Simulation summary

According to r²SCAN, RhPdPt6 (space group P4/mmm) has a magnetic moment on the rhodium atom of 1.19 μ_B and a magnetic moment on the palladium atom of 0.31 μ_B.

According to r²SCAN, Mn₂CoSi (space group I4/mmm, tetragonal) has a magnetic moment on the cobalt atom of 1.37 μ_B.

According to r2SCAN+U, ScCrNbO₆ (space group P3̄1c, trigonal) has a magnetic moment on the chromium atom of 1.72 μ_B.

According to r²SCAN, Ni2PdS4 (space group Fd-3m) has a magnetic moment on the nickel atom of 0.18 μ_B and a magnetic moment on the palladium atom of -0.06 μ_B.

At the r2SCAN+rVV10 level, CsAgUSe₃ (space group Cmcm, orthorhombic) shows a magnetic moment on the uranium atom of 2.00 μ_B.

According to r²SCAN, BaCu₂Ge₃O₉·H₂O (space group Cmcm, orthorhombic) has a magnetic moment on the copper atom of 0.68 μ_B.

According to r2SCAN+rVV10, K₃NpPu₃S₈ (space group R3̄m, rhombohedral) has a magnetic moment on the neptunium atom of 3.03 μ_B and a magnetic moment on the plutonium atom of 4.72 μ_B.

At the r²SCAN level, Ta₂FeNi₉ (space group P4/mmm, tetragonal) shows a magnetic moment on the iron atom of 3.28 μ_B.

At the r²SCAN level, WMn3B4 (space group Pm) shows a magnetic moment on the tungsten atom of -0.04 μ_B.

According to r²SCAN, RbEuTe₂O₈ (space group C2/c, monoclinic) has a magnetic moment on the europium atom of 5.92 μ_B.

According to r2SCAN+U, Ac₂NbVO₆ (space group R3̄, rhombohedral) has a magnetic moment on the niobium atom of -0.35 μ_B and a magnetic moment on the vanadium atom of 2.09 μ_B.

At the r²SCAN level, CsCrPuO₆ (space group Imma, orthorhombic) shows a magnetic moment on the chromium atom of 1.59 μ_B and a magnetic moment on the plutonium atom of 1.40 μ_B.